Computed values

DFT-r2SCAN run on TlAg2AuS2 (space group C2/c) finished: mean Tl-site bond distance (CN = 18) = 3.790 Å